Simulation summary

1. NiRh₃ [I4/mmm], (1 0 0) surface, thickness t = 5.6 Å: r2SCAN (remark: doubtful) surface formation energy 2.6 J m⁻²